Calculated properties

We ran MACE-MPA-0 (machine-learned potential) on rhombohedral USn [R-3m, rhombohedral] (uniaxially strained by +1.6% along [0001]) and found that its lowest optical phonon at the zone centre (negative if imaginary) is 69.96 cm⁻¹.